Crystal  Symmetry  System  Method  Remark  Electron affinity [eV]  experiment
ceria (CeO2)  -  (110) facet, d_slab = 9.5 Å  r2SCAN+D4  -  3.22  CeO2 (Fm-3m): electron affinity 4 eV (from conduction band minimum versus vacuum)
Bi2STeI2  Pm  sheet, 1 layer  rVV10  doubtful  4.86  -
PdCrO4  I41md  (110) surface, 6.7 Å film  MGGAC  -  6.67  -
ZrP2O6F2  P-3m1  sheet, 1 layer  r2SCAN+D3(BJ)  -  3.41  -
Zn4SSe3  #8  (010) facet, d_slab = 5.9 Å  r2SCAN meta-GGA  -  3.45  -
ZnInAsSe  #160  (11-20) facet, d_slab = 12.5 Å  HSE06 hybrid DFT  -  3.93  -
Al5P2As2Sb  Cm  (010) surface, 8.0 Å film  DFT (PBEsol)  -  4.37  -
CdZn3S3Se  #8  (010) facet, d_slab = 9.8 Å  HSE06 hybrid DFT  -  3.46  -
Sc2O2ClBr  Pmm2  sheet, 2 layers  N12  doubtful  4.47  -
HgPH3  P21/m  sheet, 2 layers  rVV10  -  3.36  -
CdAs2  Pna21  (100) surface, 10.3 Å film  DFT (PBEsol)  -  3.62  -
cubic BAs  F-43m  (110) surface, 6.8 Å film  HSE06@PBE  -  4.39  -
Ba2PbF6  Immm  (100) surface, 4.3 Å film  HSE06 hybrid DFT  -  0.71  -
Y2PtAs2  -  (11-20) film, about 8 Å thick (on the ordered crystal's own axes)  r2SCAN meta-GGA  -  3.70  -
NbVO5  #129  (100) facet, d_slab = 13.5 Å  PBEsol+U  -  5.40  -
BaLaNiRuO6  #82  (100) facet, d_slab = 8.3 Å  HSE06 hybrid DFT  -  4.14  -
hexagonal K3Bi  P63/mmc  (0001) surface, 10.9 Å film  r2SCAN+SOC  -  1.91  -
Ba2SnTe3  C2/c  (001) surface, 13.6 Å film  DFT (PBEsol)  -  2.42  -
GaAl2N2P  #156  (11-20) facet, d_slab = 6.7 Å  HSE06 hybrid DFT  -  3.62  -
Cd3Hg2Se5  #160  (11-20) facet, d_slab = 6.5 Å  AM05  -  3.93  -
Sr2IrNiO6  #87  (100) facet, d_slab = 5.5 Å  r2SCAN meta-GGA  -  4.92  -
K2BeO2  #14  (010) facet, d_slab = 5.7 Å  DFT (PBEsol)  doubtful  0.79  -
SrSnTeO6  #149  (11-20) facet, d_slab = 10.7 Å  HSE06 hybrid DFT  -  4.38  -
Ge3Se2Te  #11  (010) facet, d_slab = 10.1 Å  r2SCAN meta-GGA  -  4.32  -